compound, method, remark, "Em of the W–vacancy complex on Mo sites, ∥ [1-10] [eV]"
W diffusion along the Σ19 (116)[1-10] symmetric tilt grain boundary in bcc Mo, RPBE, the same calculation in r2SCAN missed its lab check; may depend on the cell's width, 1.16